First-principles data

Calculations on one impact of a neutral 50 eV Ar atom on a-SiO2 with 1.4 free OH/nm² (incident at 55° from the normal, on a line that passes 1.36 Å from O 3.6 Å below the top and 1.60 Å from O 4.2 Å below the top, slab at 0 K, depths below the host's highest atom, negative above it) with r2SCAN molecular dynamics (remark: the total energy wasn't well conserved; one trajectory, not a mean; a learned potential made the glass) yield a potential energy gained by the system at time 26 fs of 0.39 eV, a potential energy gained by the system at time 30.2 fs of 0.38 eV, a potential energy gained by the system at time 55.5 fs of 3.91 eV, a potential energy gained by the system at time 74.7 fs of 20.65 eV, a potential energy gained by the system at time 85.9 fs of 19.98 eV and a potential energy gained by the system at time 301.3 fs of 19.52 eV.
Calculations on the recoil ejection of GaCl from the surface of surface of amorphous InGaZnO4, initially bare, with 6.0 HCl per nm² added (kick along the outward normal to the group GaCl as a whole with ligands that it shared with its neighbours, which has 4 Ga-O and 1 Cl-Zn bonds to the surface and whose Ga lies 3.52 Å below the highest atom, 1.16 nm² cell at 0 K, one trajectory after a recoil of 14.28 eV) with r2SCAN molecular dynamics (remark: may be off, as the trajectory didn't conserve energy well; a learned potential made the glass) yield a potential energy gained by the system at time 106.3 fs of 7.56 eV, a potential energy gained by the system at time 133.3 fs of 8.51 eV, a potential energy gained by the system at time 167.8 fs of 9.31 eV, a potential energy gained by the system at time 202.3 fs of 7.74 eV and a potential energy gained by the system at time 248.8 fs of 8.37 eV.
With r2SCAN molecular dynamics, we obtain for one impact of a neutral 50 eV Ar atom on surface-fluorinated monoclinic HfO2(-111) (F areal density 18.3 nm⁻²) (normal incidence, aimed 0.1 Å from the highest Hf atom, on a line passing 0.54 Å from an F 1.8 Å above the top and 0.10 Å from an Hf at the top, slab at 0 K, depths below the host's highest atom, negative above it) (remark: the total energy wasn't well conserved; one trajectory, not a mean) a potential energy gained by the system at time 192.4 fs of 21.01 eV and a potential energy gained by the system at time 528 fs of 14.51 eV.
Calculations on the recoil ejection of H from the surface of (0001) surface of β-Si3N4 bearing 6.0 F and 6.0 NH per nm² (kick 25° from the outward normal at a random open azimuth to the H atom, which has 1 H-N bond to the surface and lies 0.45 Å below the highest atom, 1.50 nm² cell at 0 K, one trajectory after a recoil of 5.845 eV) with r2SCAN molecular dynamics yield a potential energy gained by the system at time 2.02 fs of 2.18 eV, a potential energy gained by the system at time 5.49 fs of 4.54 eV, a potential energy gained by the system at time 42.12 fs of 5.31 eV, a potential energy gained by the system at time 49.06 fs of 5.12 eV, a potential energy gained by the system at time 54.45 fs of 5.07 eV and a potential energy gained by the system at time 60.73 fs of 5.12 eV.
Calculations on the recoil ejection of SiF3 from the surface of Si(100)-(2×1), with one H on each dimer atom, then modified (added HF: 5.1 per nm²) (kick along the outward normal to the group SiF3 as a whole, which has 1 Si-Si bond to the surface and whose Si lies 1.48 Å below the highest atom, 1.18 nm² cell at 0 K, one trajectory after a recoil of 5.412 eV) with r2SCAN molecular dynamics yield a potential energy gained by the system at time 298.3 fs of 4.14 eV and a potential energy gained by the system at time 430.3 fs of 4.14 eV.
With r2SCAN molecular dynamics, we obtain for the recoil ejection of MgF from the surface of F-modified MgO(100) (O → 2 F, 8.5 per nm²), initially bare (kick along the outward normal to the group MgF as a whole with ligands that it shared with its neighbours, which has 3 Mg-F, 1 Mg-O and 1 F-Mg bonds to the surface and whose Mg is outermost, 1.41 nm² cell at 0 K, one trajectory after a recoil of 9.7 eV) a potential energy gained by the system at time 8.3 fs of 1.20 eV, a potential energy gained by the system at time 17.18 fs of 2.81 eV, a potential energy gained by the system at time 26.19 fs of 3.86 eV, a potential energy gained by the system at time 37.92 fs of 4.48 eV, a potential energy gained by the system at time 53.57 fs of 4.52 eV and a potential energy gained by the system at time 74.62 fs of 5.45 eV.
Calculations on one impact of a neutral 25 eV H atom on bare TiN(100) (incident along the normal, aimed at a point 0.1 Å from the highest Ti atom, on a line that passes 0.10 Å from Ti 0.2 Å below the top and 0.10 Å from N 2.2 Å below the top, slab at 0 K, depths below the host's highest atom, negative above it) with r2SCAN molecular dynamics (remark: the pseudopotentials make the closest collision's repulsion too high; one trajectory, not a mean; leaves out the loss to the electrons, which may be larger) yield a potential energy gained by the system at time 0.1 fs of -0.68 eV, a potential energy gained by the system at time 1 fs of -1.41 eV, a potential energy gained by the system at time 1.9 fs of -1.50 eV, a potential energy gained by the system at time 2.8 fs of 7.56 eV, a potential energy gained by the system at time 3.5 fs of 24.36 eV and a potential energy gained by the system at time 4.5 fs of 2.05 eV.
With r2SCAN molecular dynamics, we obtain for the recoil ejection of H from the surface of (110) surface of tungsten, initially bare, with 10.6 hydrogen atoms added per square nanometer (single trajectory, topmost H bonded to 3 W atoms of the slab and given 3.454 eV of kinetic energy along the outward normal, 0.85 nm² supercell, T = 0 K) a potential energy gained by the system at time 2.15 fs of 0.56 eV, a potential energy gained by the system at time 4.65 fs of 1.61 eV, a potential energy gained by the system at time 7.95 fs of 2.54 eV, a potential energy gained by the system at time 12.65 fs of 2.95 eV and a potential energy gained by the system at time 18.82 fs of 3.12 eV.